formula  case  theory  remark  result
protolytic elimination of HF from MoF5 + CH3OH to form Mo(CH3O)F4 in the gas phase  -  PBE0-D3(BJ)//ωB97X-D3(BJ)  the same calculation in ωB97M-V missed its lab check on transition metals' reaction enthalpies  ΔH of reaction at 298 K -30.8 kJ/mol
protolytic elimination of HBr from WBr4F + HF to form WBr3F2 in the gas phase  -  CCSD(T)//ωB97X-D3(BJ)  the same calculation in ωB97M-V missed its lab check on transition metals' reaction enthalpies; strong spin-orbit coupling is left out  ΔH of reaction at 298 K -6.9 kJ/mol
gas-phase ligand-exchange reaction HfH2(CH3O)2 + AlH3 → HfH3(CH3O) + AlH2(CH3O)  -  CCSD(T)//ωB97X-D3(BJ)  not checked against measurements  ΔH of reaction at 298 K 72.7 kJ/mol
the gas-phase abstraction W(CH3)6 + OH → W(CH2)(CH3)5 + H2O  -  PBE0-D3(BJ)//ωB97X-D3(BJ)  the same calculation in ωB97M-V missed its lab check on transition metals' reaction enthalpies; a species has a lower, rearranged form  ΔH of reaction at 298 K -87.0 kJ/mol
the gas-phase ligand exchange Ga(C2H5)2(CH3) + Al(CH3)3 → Ga(C2H5)(CH3)2 + Al(C2H5)(CH3)2  -  PW6B95-D3(BJ)//ωB97X-D3(BJ)  not checked against measurements  ΔH of reaction at 298 K 2.6 kJ/mol
the gas-phase reaction CH2CHNCCH2 → CH2CNH + C2H2  -  CCSD(T)//PBE0-D3(BJ)  not checked against measurements  molar reaction enthalpy at 298 K 136.2 kJ/mol
protonolysis channel of the gas-phase MoI4 + (CH3)3CNH2 reaction leading to Mo((CH3)3CNH)I3 + HI  -  ωB97M-V//ωB97X-D3(BJ)  this method missed its lab check on transition metals' reaction enthalpies  ΔH of reaction at 298 K 9.0 kJ/mol; ΔGr at 1 bar and 100 °C 13.1 kJ/mol; ΔGr at 1 bar and 200 °C 14.4 kJ/mol; ΔGr at 1 bar and 300 °C 15.6 kJ/mol; ΔGr at 1 bar and 400 °C 16.7 kJ/mol
the gas-phase insertion SiBr4 + SiHCl → SiHBrClSiBr3  -  PBE0-D3(BJ)//ωB97X-D3(BJ)  -  ΔH of reaction at 298 K -220.6 kJ/mol
gas-phase protolysis Rh(EtCp)(chd) + PH3 → Rh(PH2)(chd) + EtCpH  EtCpH: 1-ethylcyclopentadiene, chd: 1,3-cyclohexadiene  r²SCAN-D4//ωB97X-D3(BJ)  the same calculation in ωB97M-V missed its lab check on transition metals' reaction enthalpies  ΔH of reaction at 298 K 161.0 kJ/mol
gas-phase silylation TaCp(CO)4 + SiH4 → Ta(SiH3)(CO)4 + CpH  -  r²SCAN-D4//ωB97X-D3(BJ)  not checked against measurements; an atom bridges the metal and another atom in the product  ΔH of reaction at 298 K 271.4 kJ/mol
the gas-phase protolysis NbH2Cl3 + H2 → NbH3Cl2 + HCl  -  ωB97M-V//ωB97X-D3(BJ)  this method missed its lab check on transition metals' reaction enthalpies  ΔH of reaction at 298 K 110.9 kJ/mol; ΔGr at 1 bar and 100 °C 104.4 kJ/mol; ΔGr at 1 bar and 200 °C 102.5 kJ/mol; ΔGr at 1 bar and 300 °C 100.8 kJ/mol; ΔGr at 1 bar and 400 °C 99.1 kJ/mol
gas-phase ligand-exchange reaction Rh(CH2CHCH2)(CO)2 + In(CH3)3 → Rh(CH3)(CO)2 + In(CH2CHCH2)(CH3)2  -  CCSD(T)//ωB97X-D3(BJ)  not checked against measurements  ΔH of reaction at 298 K 163.1 kJ/mol
protolytic elimination of HBr from Sc(NH2)Br2 + NH3 to form Sc(NH2)2Br in the gas phase  -  CCSD(T)//ωB97X-D3(BJ)  the same calculation in ωB97M-V missed its lab check on transition metals' reaction enthalpies  ΔH of reaction at 298 K 108.3 kJ/mol
the gas-phase abstraction Al(C2H5)3 + O → Al(C2H4)(C2H5)2 + OH  -  PBE0-D3(BJ)//ωB97X-D3(BJ)  -  ΔH of reaction at 298 K -78.7 kJ/mol
the gas-phase protolysis WO(OH)F3 + H2O → WO(OH)2F2 + HF  -  PBE0-D3(BJ)//ωB97X-D3(BJ)  the same calculation in ωB97M-V missed its lab check on transition metals' reaction enthalpies  ΔH of reaction at 298 K 24.0 kJ/mol
the gas-phase protolysis Ni(dmap)2 + CH3OH → Ni(CH3O)(dmap) + Hdmap  Hdmap: 1-dimethylamino-2-propanol, dmap: 1-dimethylamino-2-propoxide  PBE0-D3(BJ)//ωB97X-D3(BJ)  the same calculation in ωB97M-V missed its lab check on transition metals' reaction enthalpies  ΔH of reaction at 298 K 75.2 kJ/mol
gas-phase ligand-exchange reaction WH(CH3)5 + SiH4 → WH2(CH3)4 + SiH3CH3  -  CCSD(T)//ωB97X-D3(BJ)  not checked against measurements  ΔH of reaction at 298 K -43.3 kJ/mol
protolytic elimination of HCl from MoHCl3 + H2 to form MoH2Cl2 in the gas phase  -  PW6B95-D3(BJ)//ωB97X-D3(BJ)  the same calculation in ωB97M-V missed its lab check on transition metals' reaction enthalpies  ΔH of reaction at 298 K 135.0 kJ/mol
gas-phase reaction of Cu(acac)2 with SiHCl3 to form Cu(SiCl3)(acac) and acetylacetone (Hacac)  Hacac: acetylacetone (enol), acac: acetylacetonate  PBE0-D3(BJ)//ωB97X-D3(BJ)  not checked against measurements  ΔH of reaction at 298 K 90.9 kJ/mol
gas-phase ligand-exchange reaction TaBr5 + TiCl4 → TaBr4Cl + TiBrCl3  -  CCSD(T)//ωB97X-D3(BJ)  not checked against measurements  ΔH of reaction at 298 K -3.7 kJ/mol
protolytic elimination of HCl from W(OH)2Cl4 + H2O to form W(OH)3Cl3 in the gas phase  -  PW6B95-D3(BJ)//ωB97X-D3(BJ)  the same calculation in ωB97M-V missed its lab check on transition metals' reaction enthalpies  ΔH of reaction at 298 K -4.7 kJ/mol
gas-phase abstraction by CF3 from Al(CH3CH(CH3)O)(CH3)2, giving Al(CH3C(CH3)O)(CH3)2 + CHF3  -  CCSD(T)//ωB97X-D3(BJ)  -  ΔH of reaction at 298 K -56.3 kJ/mol
protolytic elimination of HBr from TaBr5 + H2O2 to form Ta(OOH)Br4 in the gas phase  -  r²SCAN-D4//ωB97X-D3(BJ)  the same calculation in ωB97M-V missed its lab check on transition metals' reaction enthalpies  ΔH of reaction at 298 K -31.7 kJ/mol
gas-phase ligand-exchange reaction VCl4 + AlI3 → VCl3I + AlClI2  -  CCSD(T)//ωB97X-D3(BJ)  not checked against measurements  ΔH of reaction at 298 K -13.5 kJ/mol